At the r2SCAN+rVV10 level, WO2Cl2 adsorbed on the hydroxylated (0001) surface of α-Al2O3, with 15.3 bridging OH groups per nm² (non-dissociative adsorption, θ = 0.73 nm⁻²) (remark: not checked against measurements; a bond of the surface opens) shows an adsorption energy E_ads (negative = exothermic) of -1.22 eV.

According to r2SCAN+rVV10, clean AlN(10-10) with adsorbed Si2H6 (non-dissociative adsorption, θ = 1.08 nm⁻²) (remark: not checked against measurements; at best metastable, as a reacted form is lower in r2SCAN+rVV10) has an adsorption energy E_ads (negative = exothermic) of -0.85 eV.

At the RPBE//rev-vdW-DF2 level, HCl* on Si-terminated t-WSi2(112) (remark: the same calculation in rev-vdW-DF2 missed its lab check) shows an E_ads (negative if bound) of 0.02 eV.

According to rev-vdW-DF2, AlH2Cl adsorbed on Al-terminated Al3Ta(110) (remark: this method missed its lab check) has an E_ads (negative if bound) of -2.11 eV and a formation energy referenced to solid Al and gas-phase HCl and H2 of -2.29 eV.

According to CCSD(T)-corrected RPA+rSE//r2SCAN+rVV10, MeNH2 adsorbed on Si(100)-(2×1), with one H on each dimer atom (coverage 0.85 per nm², intact) (remark: not checked against measurements) has an adsorption energy E_ads (negative = exothermic) of -0.28 eV.

According to ωB97M-V//r2SCAN+rVV10, RuCp2 adsorbed on α-cristobalite SiO2(101) with 4.9 Si-CH3 per nm² (non-dissociative adsorption, θ = 0.61 nm⁻²) (remark: not checked against measurements) has an adsorption energy E_ads (negative = exothermic) of -0.65 eV.

At the rev-vdW-DF2 level, CO adsorbed on Mo(110)-(2×1)-O with 0.5 ML O in threefold hollows (non-dissociative adsorption, θ = 0.89 nm⁻²) (remark: not checked against measurements) shows an adsorption energy E_ads (negative = exothermic) of -1.27 eV.

According to RPBE//rev-vdW-DF2, cyclic CH2CH2CH2CH2CH2CH2 adsorbed on Si-terminated Mo5Si3(110) (remark: the same calculation in rev-vdW-DF2 missed its lab check) has an E_ads (negative if bound) of 0.27 eV and a formation energy relative to CH4(g) and H2(g) of 4.98 eV.

According to r2SCAN+rVV10, NH3 on hydroxylated monoclinic HfO2(001) with 7.6 bridging OH per nm² (non-dissociative adsorption, θ = 0.95 nm⁻²) (remark: not checked against measurements) has an adsorption energy E_ads (negative = exothermic) of -1.19 eV.

At the RPBE-D3//r2SCAN+rVV10 level, Hf(NMe2)4 adsorbed on amorphous Si3N4 with 4.3 NH2 and 4.3 NH per nm² (non-dissociative adsorption, θ = 0.86 nm⁻²) (remark: not checked against measurements; one small patch, and a learned potential made the glass; the surface is metastable, as it has a lower form; a bond of the surface opens) shows an adsorption energy E_ads (negative = exothermic) of -1.70 eV.

At the HSE06-D3//r2SCAN+rVV10 level, In(acac)3 adsorbed on bare β-Ga2O3(010) (non-dissociative adsorption, θ = 0.49 nm⁻²) (remark: not checked against measurements; partly dissociated, with a bond stretched by over 18%; the surface is metastable, as it has a lower form) shows an adsorption energy E_ads (negative = exothermic) of -5.68 eV.

At the vdW-DF2 level, SiHCl3 adsorbed on bare W(110) (coverage 0.88 per nm², intact) (remark: the same calculation in r2SCAN+rVV10 missed its lab check; at best metastable, as a reacted form is lower in r2SCAN+rVV10) shows an adsorption energy E_ads (negative = exothermic) of -0.37 eV.

According to r2SCAN+rVV10, Si(nPr)(OMe)3 adsorbed on hydroxylated monoclinic ZrO2(-111), with 4.5 bridging OH per nm² (non-dissociative adsorption, θ = 0.75 nm⁻²) (remark: not checked against measurements; a bond of the surface opens) has an adsorption energy E_ads (negative = exothermic) of -2.30 eV.

At the optB88-vdW//rev-vdW-DF2 level, Hacac adsorbed on Si-terminated IrSi(011) (axes b < a < c) (Hacac: acetylacetone (enol)) (remark: the same calculation in rev-vdW-DF2 missed its lab check) shows an E_ads (negative if bound) of -1.70 eV and a formation energy E_f with respect to gaseous CH4, H2O and H2 of 3.52 eV.

According to rev-vdW-DF2, SiFI3 adsorbed on Mo/Si-terminated tetragonal MoSi2(110) (remark: this method missed its lab check) has an E_ads (negative if bound) of -3.13 eV and an energy of formation from HF(g), SiH4(g), HI(g) and H2(g) of -6.30 eV.

According to ωB97M-V//r2SCAN+rVV10, ZrCl4 over fluorinated rutile TiO2(110) bearing F at 5.2 nm⁻² in terminal and 5.2 nm⁻² in bridging sites (non-dissociative adsorption, θ = 0.87 nm⁻²) (remark: not checked against measurements; depends on the slab's thickness; the surface is metastable, as it has a lower form) has an adsorption energy E_ads (negative = exothermic) of -0.71 eV.

At the r2SCAN+rVV10 level, CO2/H(1 ML, fcc)/Ru(0001) (non-dissociative adsorption, θ = 0.99 nm⁻²) (remark: not checked against measurements) shows an adsorption energy E_ads (negative = exothermic) of -0.20 eV.

According to r2SCAN+rVV10//rev-vdW-DF2, 1,3-cyclohexadiene adsorbed on Ir(111) (chd: 1,3-cyclohexadiene) (remark: the same calculation in rev-vdW-DF2 missed its lab check) has an E_ads (negative if bound) of -2.96 eV and a formation energy relative to CH4(g) and H2(g) of 4.43 eV.

At the RPBE-D3//r2SCAN+rVV10 level, Hf(NMe2)4 adsorbed on bare GaAs(110) (coverage 0.74 per nm², intact) (remark: the same calculation in r2SCAN+rVV10 missed its lab check) shows an adsorption energy E_ads (negative = exothermic) of -1.34 eV.

According to vdW-DF2, Ta(NtBu)(NEt2)3 adsorbed on bare Cu(111) (non-dissociative adsorption, θ = 0.67 nm⁻²) (remark: the same calculation in r2SCAN+rVV10 missed its lab check) has an adsorption energy E_ads (negative = exothermic) of -0.93 eV.

According to RPBE//rev-vdW-DF2, NH3 adsorbed on Si-terminated ZrSi2(021) (axes c < a < b) (remark: the same calculation in rev-vdW-DF2 missed its lab check) has an E_ads (negative if bound) of -0.51 eV.

According to vdW-DF2, SiH3(NiPr2)(ads) on clean Ni(111) (non-dissociative adsorption, θ = 1.20 nm⁻²) (remark: the same calculation in r2SCAN+rVV10 missed its lab check; at best metastable, as a reacted form is lower in r2SCAN+rVV10) has an adsorption energy E_ads (negative = exothermic) of -0.58 eV.

At the RPBE//rev-vdW-DF2 level, Ti(CH3)Cl3 on the Si/Ti-terminated C54 TiSi2(131) surface (a < b < c setting) (remark: the same calculation in rev-vdW-DF2 missed its lab check; some starts fell apart, so it may be short-lived) shows an E_ads (negative if bound) of -1.48 eV and a formation energy relative to Ti(s), CH4(g), HCl(g) and H2(g) of -4.30 eV.

At the rev-vdW-DF2 level, CH3NC(CH3)NCH2 on the Al/Sc-terminated (111) surface of Al3Sc (remark: this method missed its lab check) shows an E_ads (negative if bound) of -3.09 eV and a formation energy E_f with respect to gaseous CH4, NH3 and H2 of 3.05 eV.